r²SCAN gives FrCuAs (francium copper arsenide) (space group C2/m, monoclinic) a density of states within about 0.2 eV of the Fermi energy of 0.624 states/eV per atom.
LDA gives BaSr<sub>3</sub>Sb<sub>4</sub>H<sub>4</sub> (space group P1, triclinic) a calculated bandgap of 0.00 eV.
r2SCAN-L gives Hg at the Ag position (Hg<sub>Ag</sub>) in ScAgSe<sub>2</sub> (scandium silver selenide) (space group P-3m1, trigonal) (1/9 substitution) a calculated HOMO-LUMO gap of 0.000 eV.
TM gives I substituting for Se (site 3 of 4) in Mo3ReS4Se4 (space group P3m1) (1 in 12) a density of states within about 0.4 eV of the Fermi energy of 0.456 states/eV per atom.